a-HfO2/a-SiO2 interface with a nearby oxygen vacancy, distance from interface 1 into the amorphous HfO2: 5.5 Å; HSE06 hybrid DFT (remark: one site in one model; shallow levels aren't counted; a lower structure may be missing); stable charge state q at EF = EV (amorphous HfO2) 2 e; most stable charge state when EF lies at the CBM of a-HfO2 0.00 e
a-HfO2/a-Al2O3 interface with a nearby oxygen vacancy, site in the amorphous HfO2 film, 1.9 Å off interface 1, CN = 3 (Hf); TASK (remark: one site in one model; shallow levels aren't counted; the defect moves or rebonds away from this site; a lower structure may be missing); stable charge state q at EF = EV (amorphous HfO2) 2 e; most stable charge state when EF lies at the CBM of a-HfO2 -2 e